Calculated properties

r2SCAN+rVV10 run on cubic Ar(100)/cubic PrN(100) interface finished: work of separation W_sep = 0.182 J/m2, shortest interfacial contact distance = 3.43 Å, interface dipole Δ = -0.612 eV
r2SCAN+rVV10 run on P6/mmm TaB2(10-11) on Fm-3m Li2O(111) finished: shortest interfacial contact distance = 2.03 Å, interface dipole Δ = 2.88 eV